Simulation summary

Q: What does HSE give for sphene (calcium titanium silicate) (C2/c, #15)?
A: The calculated band gap is 4.69 eV.

Q: What does HSE give for RbKU2O6 (Fm-3m)?
A: The calculated band gap is 3.75 eV.

Q: What does HSE give for orthorhombic MgAlAsTe (Pna21, #33)?
A: The calculated band gap is 2.77 eV.

Q: What does HSE give for cubic K24Mg3InI32 (Fm-3m, #225)?
A: The calculated band gap is 1.08 eV.

Q: What does HSE give for trigonal LuAg4Sc3S8 (P3m1, #156)?
A: The calculated band gap is 2.63 eV.

Task: estimate the HSE result for K2Li2CuGaSe4 (Ibam).
Answer: calculated band gap 2.65 eV

Task: estimate the HSE result for rhombohedral Ca3Cd2As2Se2 (R-3m, #166).
Answer: calculated band gap 1.93 eV

Q: What does DD-r2SCANH with spin-orbit coupling give for cubic Ba3PbSe4 (Pm-3m, #221)?
A: The calculated band gap is 1.27 eV.

Q: What does r²SCAN give for orthorhombic NiRu2Al3 (Pmma, #51)?
A: The calculated band gap is 0.00 eV.

Q: What does r²SCAN give for BaZrRuGeO (P4/nmm)?
A: The calculated band gap is 0.00 eV.

Q: What does r²SCAN give for LuIn3O6 (Ia-3)?
A: The calculated band gap is 2.15 eV.

Task: estimate the r²SCAN result for triclinic GdHf3Ti8O23Cl (P1, #1).
Answer: calculated band gap 3.34 eV

Q: What does HSE give for HgSb2O6 (P-31m)?
A: The calculated band gap is 2.15 eV.

Task: estimate the HSE result for orthorhombic Ba4InAs3Te (Pbam, #55).
Answer: calculated band gap 1.38 eV

Task: estimate the HSE result for MoSn15Ge16Si32 (P-4).
Answer: calculated band gap 0.97 eV

Task: estimate the DD-RSH-CAM with spin-orbit coupling result for monoclinic Al4SbSiTe3 (C2/m, #12).
Answer: calculated band gap 1.39 eV